First-principles data

r2SCAN run on orthorhombic TaSi (space group Pnma, #62), -0.5% uniaxial strain along [001] finished: min. optical phonon freq. at Γ (imag. as negative) = 102.2 cm^-1
PBEsol run on tetragonal GaZn₂Ti₃ (space group P4/mmm, #123), -1.5% biaxial strain in the (001) plane finished: computed band gap = 0.0 eV
HSE06 run on triclinic PbSnGe₂Si₈ (space group P1, #1), -1.2% biaxial strain in the (010) plane finished: V/N = 22 Å³/atom
PBEsol run on Y2S2Te (space group P-3m1) (remark: without LO-TO splitting) finished: ω_max(Γ) = 290 cm^-1
HSE06 run on orthorhombic Zn₂CdS₂Se (space group C222, #21), +1.5% biaxial strain in the (001) plane finished: longest Cd–X distance (X = first-shell neighbor) = 2.582 Å, strain perpendicular to the (001) plane = -1.244 %
PBEsol run on hexagonal InAg₃Au₂ (space group P6̄m2, #187) finished: electron-phonon resistivity at 300 K = 6 micro-ohm cm
r2SCAN run on orthorhombic InRbBr₃ (space group Imm2, #44) finished: ρ = 3.524 g/cm³, average nearest-neighbor distance = 2.765 Å, lattice constant a = 9.084 Å, lattice constant b = 14.23 Å, length of lattice vector c = 6.417 Å, Rb–neighbour distance averaged over the 8 closest atoms = 3.644 Å
r2SCAN run on RuCu3Al2 (space group Cmmm) finished: min. optical phonon freq. at Γ (imag. as negative) = 135.0 cm^-1
r2SCAN+rVV10 run on orthorhombic TiSc₂O (space group Cmmm, #65) finished: N(E) within ~0.2 eV of EF = 0.707 states/eV per atom, average electron speed at the Fermi level = 2.937 10⁵ m/s
rev-vdW-DF2 run on TaNbMo2C3 (space group R3m) finished: N(E) within ~0.2 eV of EF = 0.474 states/eV per atom
optB88-vdW run on RbAgC2 (space group P4/mmm) finished: ΔEf = 0.2 eV per atom
WC run on monoclinic AlKSe₂ (space group C2, #5) finished: orientationally averaged effective hole mass (harmonic average) = 1.780 mₑ
PBEsol run on tetragonal MgSO₄ (space group I4₁/amd, #141) finished: C33 = 268.1 GPa, C44 = 55.12 GPa, Poisson's ratio (Voigt–Reuss–Hill average) = 0.285, longitudinal acoustic velocity (polycrystalline average) = 6.990 km s⁻¹, vt (polycrystal) = 3.834 km s⁻¹, θD from the mean sound velocity = 587.5 K
PET-OMat-S+D3(BJ) (machine-learned potential) run on triclinic MoWSe₂S₂ (space group P1, #1) finished: bulk modulus B = 56 GPa
r2SCAN+D3(BJ)+SOC run on tetragonal NbTiLa₂Ge₂ (space group P4̄m2, #115), +2% biaxial strain in the (001) plane finished: N(E) within ~0.2 eV of EF = 0.933 states/eV per atom, strain energy = 7.034 meV per atom, mean in-plane stress (negative in compression) = 2.155 GPa
PBEsol run on hexagonal CuW (space group P6₃/mmc, #194), on the lattice of NbCu finished: N(E) within ~0.2 eV of EF = 1.365 states/eV per atom, average electron speed at the Fermi level = 2.487 10⁵ m/s, directionally averaged bare plasma frequency = 4.404 eV, in-plane Drude plasma frequency = 4.116 eV, Drude plasma frequency for light polarized along c = 4.929 eV, ρ × λ (directional average) = 7.488 10⁻¹⁶ Ω m²
BEEF-vdW run on hexagonal Hf₄SiC₂P (space group P6̄m2, #187) finished: ΔEf = -1.0 eV per atom
PBEsol+SOC run on Mn2RuC6P6 (space group P-31m) (remark: not the ground state) finished: total magnetic moment per atom = 0.7 μ_B/atom
PET-OMat-S+D3(BJ) (machine-learned potential) run on orthorhombic IrPSe (space group Pmn2₁, #31) finished: ΔEf = -0.6 eV per atom
r2SCAN run on trigonal Y₂Se₂Te (space group P3̄m1, #164) finished: electron effective mass m* = 0.44 mₑ
PET-MAD-S 1.6 (machine-learned potential) run on orthorhombic AlV₅ (space group Cmmm, #65) finished: bulk modulus B = 153 GPa
PET-OMAD-S (machine-learned potential) run on Cd4Hg2STe5 (space group P3m1), -2% biaxial strain in the (0001) plane finished: V/N = 32 Å³/atom
HSE06 run on trigonal Sn₂In₇ (space group P3̄1m, #162), +1.6% biaxial strain in the (11-20) plane finished: N(E) within ~0.2 eV of EF = 0.409 states/eV per atom, strain energy = 2.971 meV per atom, mean in-plane stress (negative in compression) = 1.215 GPa
HSE06 run on ScIn3GaN5 (space group R3m) finished: computed band gap = 1.4 eV